Computed values

Task: estimate the the RPA on formation and cohesion (on r2SCAN's orbitals) result for HfSn2F8 in #12 (remark: from white Sn).
Answer: formation energy by the RPA -3.02 eV per atom

Task: estimate the the RPA on the volume (on r2SCAN's orbitals) result for MgB2O4 (magnesium metaborate) in #15.
Answer: volume by the RPA 7.81 Å³ per atom

Task: estimate the the RPA on formation and cohesion (on r2SCAN's orbitals) result for Ca4N2S in #63.
Answer: formation energy by the RPA -1.27 eV per atom and cohesive energy by the RPA 3.91 eV per atom

Task: estimate the r²SCAN result for TiPdGe in #189.
Answer: shear modulus 65.9 GPa and Young's modulus 174 GPa